Formula	Space group	Case	Method	Remark	Result
TiAl2MgO6	R3	-	rigid-ion Morse (force field)	-	lowest optical phonon at the zone centre (negative if imaginary) 225.8 cm⁻¹
Rb2CsAt3	P-3m1	-	r²SCAN	-	lowest optical phonon at the zone centre (negative if imaginary) 29.93 cm⁻¹; mean electronic relative permittivity 2.891; long-wavelength refractive index (mean over directions) 1.700; birefringence (extraordinary less ordinary index) 0.003
Al2CO	P-4m2	-	r²SCAN	-	lowest optical phonon at the zone centre (negative if imaginary) 310.0 cm⁻¹; mean lattice thermal conductivity at 300 K 54.06 W/(m K); lattice thermal conductivity across the c axis at 300 K 61.57 W/(m K); lattice thermal conductivity along the c axis at 300 K 39.04 W/(m K); mean lattice thermal conductivity at 300 K with a single isotope of each element 54.18 W/(m K)
Li5PSe	P4/mmm	on the lattice of Li5PS	GGA-PBEsol	-	lowest optical phonon at the zone centre (negative if imaginary) 140.1 cm⁻¹; mean electronic relative permittivity 6.132; long-wavelength refractive index (mean over directions) 2.476; birefringence (extraordinary less ordinary index) 0.011
zinc-blende GaAs	F-43m	+6.75% shear strain between [001] and [110]	r²SCAN	-	lowest optical phonon at the zone centre (negative if imaginary) 253.5 cm⁻¹
La2AuNi2	Immm	-	GGA-PBEsol	-	lowest optical phonon at the zone centre (negative if imaginary) 84.73 cm⁻¹
Cd3HgTe4	Amm2	-	Stillinger-Weber (force field)	-	lowest optical phonon at the zone centre (negative if imaginary) 46.14 cm⁻¹
In3Al2AsSb4	R3m	-1.5% biaxial strain in the (0001) plane, other dimensions held	SevenNet-l3i5 (machine-learned potential)	-	lowest optical phonon at the zone centre (negative if imaginary) 21.09 cm⁻¹
AsSeCl	C2/m	at 2 gigapascals	r2SCAN+D3(BJ)	-	lowest optical phonon at the zone centre (negative if imaginary) 62.58 cm⁻¹
Sb3GaSe2S2Te2	Cm	-	PET-OMat-S+D3(BJ) (machine-learned potential)	-	lowest optical phonon at the zone centre (negative if imaginary) 35.38 cm⁻¹
Ca4SeTe3	Cmmm	-	r²SCAN	-	lowest optical phonon at the zone centre (negative if imaginary) 63.22 cm⁻¹; mean electronic relative permittivity 5.723; long-wavelength refractive index (mean over directions) 2.392
Ti4Zn	I4/mmm	-	HSEsol	doubtful: it relaxed to a cell whose proportions differ from the given one's by over 8%	lowest optical phonon at the zone centre (negative if imaginary) 155.3 cm⁻¹
GaIn3As3Sb	Pm	ε_[001] = +0.75%, uniaxial	GGA-PBEsol	-	lowest optical phonon at the zone centre (negative if imaginary) 31.01 cm⁻¹
CuW2	Fmmm	-	LDA	-	lowest optical phonon at the zone centre (negative if imaginary) 81.38 cm⁻¹
CsAlS2	C2/c	-	r²SCAN	-	lowest optical phonon at the zone centre (negative if imaginary) 38.11 cm⁻¹; mean electronic relative permittivity 3.254; long-wavelength refractive index (mean over directions) 1.804
SnTaZrS6	P3m1	at 1 gigapascals	rVV10	-	lowest optical phonon at the zone centre (negative if imaginary) 26.92 cm⁻¹